Formula & Space group & System & Method & Remark & Result \\
\hline
Fe₂MnPt & Fm3̄m & - & HSE06 hybrid DFT & - & D(E) averaged from about 0.2 eV below to about 0.2 eV above EF 0.502 states/eV per atom; spin polarisation of the electronic states near the Fermi level -53.44 %; maximum spin magnetic moment on a single atom 4.054 μ_B \\
Nb₂PtNi & P2₁/m & - & r2SCAN meta-GGA & doubtful & D(E) averaged from about 0.2 eV below to about 0.2 eV above EF 0.882 states/eV per atom \\
Pt₄Cu₃Ag₂ & Imm2 & - & vdW-DF & - & D(E) averaged from about 0.2 eV below to about 0.2 eV above EF 0.688 states/eV per atom \\
TiPdAu & I4mm & - & mTASK & - & D(E) averaged from about 0.2 eV below to about 0.2 eV above EF 0.379 states/eV per atom; average electron speed at the Fermi level 4.924 10⁵ m/s \\
hcp Ti & - & +0.5% isotropic strain within the (112̄0) plane & LAK & - & D(E) averaged from about 0.2 eV below to about 0.2 eV above EF 0.825 states/eV per atom; average electron speed at the Fermi level 3.234 10⁵ m/s \\
ZrCu₄Zn & F4̄3m & - & SCAN & - & D(E) averaged from about 0.2 eV below to about 0.2 eV above EF 0.221 states/eV per atom \\
In₂AlP₃ & C2/m & (001) in-plane biaxial strain of +2.25%, no out-of-plane cell relaxation & DFT-LDA & - & D(E) averaged from about 0.2 eV below to about 0.2 eV above EF 0.332 states/eV per atom \\
Ge₃S₂Te₄ & P3m1 & +0.5% isotropic strain within the (0001) plane & rev-vdW-DF2 & - & D(E) averaged from about 0.2 eV below to about 0.2 eV above EF 0.758 states/eV per atom; strain energy 0.451 meV per atom; average of the two in-plane principal stresses (tension taken as positive) 0.494 GPa \\
AuCu3-type GdSn₃ & - & - & LDA (VWN) & not the ground state & D(E) averaged from about 0.2 eV below to about 0.2 eV above EF 0.696 states/eV per atom; spin polarisation of the electronic states near the Fermi level -30.55 %; maximum spin magnetic moment on a single atom 6.814 μ_B \\
WNi₂ & Cmcm & -2% isotropic strain within the (001) plane & DFT (PBEsol) & - & D(E) averaged from about 0.2 eV below to about 0.2 eV above EF 0.742 states/eV per atom; strain energy 18.08 meV per atom; average of the two in-plane principal stresses (tension taken as positive) -12.31 GPa \\
SrMoCO2 & P4/mmm & - & DFT-LDA & doubtful & D(E) averaged from about 0.2 eV below to about 0.2 eV above EF 0.487 states/eV per atom \\
TaP & Cmcm & - & HSE06 hybrid DFT & - & D(E) averaged from about 0.2 eV below to about 0.2 eV above EF 0.333 states/eV per atom; average electron speed at the Fermi level 6.558 10⁵ m/s \\
MgCo₆GaC₂ & Fm3̄m & -1.5% [111] uniaxial strain & r2SCAN meta-GGA & - & D(E) averaged from about 0.2 eV below to about 0.2 eV above EF 0.481 states/eV per atom; spin polarisation of the electronic states near the Fermi level 26.91 %; maximum spin magnetic moment on a single atom 0.959 μ_B \\
VB & I4₁/amd & under 10 GPa pressure & HSE06 hybrid DFT & - & D(E) averaged from about 0.2 eV below to about 0.2 eV above EF 0.226 states/eV per atom \\
Ti₄B₃C & Pm3̄m & - & r2SCAN meta-GGA & - & D(E) averaged from about 0.2 eV below to about 0.2 eV above EF 0.484 states/eV per atom \\
Zr₃AlTe & Cmcm & - & r2SCAN meta-GGA & - & D(E) averaged from about 0.2 eV below to about 0.2 eV above EF 0.746 states/eV per atom; shear modulus (VRH average) 31.05 GPa; modulus of elasticity (Hill average) 82.56 GPa; Poisson's ratio (Hill) 0.329; vL (polycrystal) 4.585 km s⁻¹; S-wave velocity of the polycrystalline material 2.313 km s⁻¹ \\
L21 UNi₂In & - & +2.4% isotropic strain within the (001) plane & r²SCAN+rVV10 & - & D(E) averaged from about 0.2 eV below to about 0.2 eV above EF 1.415 states/eV per atom; average electron speed at the Fermi level 1.867 10⁵ m/s; strain energy 14.77 meV per atom; average of the two in-plane principal stresses (tension taken as positive) 5.919 GPa \\
HfPd₄Al₃ & R3̄m & -2% isotropic strain within the (0001) plane & DFT (PBEsol) & - & D(E) averaged from about 0.2 eV below to about 0.2 eV above EF 0.516 states/eV per atom; strain energy 7.950 meV per atom; average of the two in-plane principal stresses (tension taken as positive) -3.998 GPa \\
CaScAl6 & P4/mmm & -3% biaxial strain in the (001) plane & DFT (PBEsol) & - & D(E) averaged from about 0.2 eV below to about 0.2 eV above EF 0.345 states/eV per atom; strain energy 20.09 meV per atom; average of the two in-plane principal stresses (tension taken as positive) -6.149 GPa \\
Fe3Co2Mn & P-3m1 & - & r2SCAN meta-GGA & - & D(E) averaged from about 0.2 eV below to about 0.2 eV above EF 0.672 states/eV per atom; spin polarisation of the electronic states near the Fermi level -58.49 %; maximum spin magnetic moment on a single atom 3.186 μ_B \\
MnFe₅Pd₂ & Pmmm & +2% isotropic strain within the (001) plane & r2SCAN meta-GGA & - & D(E) averaged from about 0.2 eV below to about 0.2 eV above EF 0.614 states/eV per atom; spin polarisation of the electronic states near the Fermi level -54.92 %; maximum spin magnetic moment on a single atom 3.863 μ_B; strain energy 3.868 meV per atom; average of the two in-plane principal stresses (tension taken as positive) 2.200 GPa \\
Ta₄OsFe₃ & P4/mmm & - & r²SCAN+rVV10 & - & D(E) averaged from about 0.2 eV below to about 0.2 eV above EF 0.554 states/eV per atom; spin polarisation of the electronic states near the Fermi level 54.80 %; maximum spin magnetic moment on a single atom 1.885 μ_B \\
FePtPd3Ir3 & Pmm2 & - & DFT-LDA & - & D(E) averaged from about 0.2 eV below to about 0.2 eV above EF 1.162 states/eV per atom; spin polarisation of the electronic states near the Fermi level -1.08 %; maximum spin magnetic moment on a single atom 2.868 μ_B \\
LuZnPTe & R3̄m & - & rev-vdW-DF2 & - & D(E) averaged from about 0.2 eV below to about 0.2 eV above EF 0.103 states/eV per atom \\